Computed values

According to vdW-DF2, Al(OiPr)3 adsorbed on bare Cu(111) (coverage 0.67 per nm², intact) has a shortest bond from adsorbate Al to surface Cu of 2.56 Å.
At the rev-vdW-DF2 level, Al(C2H5)3 on the Al-terminated CuAl2(001) slab (θ phase, initial Cu adatom density 21.9 per nm²) (surface cell area 1.46 nm²) (remark: the surface itself rearranges; the layer rearranges into a lower form than its reference; an adsorbed state may be short-lived; the layer has a lower arrangement that the search missed; the layer is metastable) shows a shortest Al–Cu bond length between adsorbate and surface of 2.40 Å, a shortest C–Cu bond length between adsorbate and surface of 2.11 Å, a longest Al-C bond length in the adsorbate of 2.18 Å and a C-C bond length of the adsorbed species of 1.54 Å.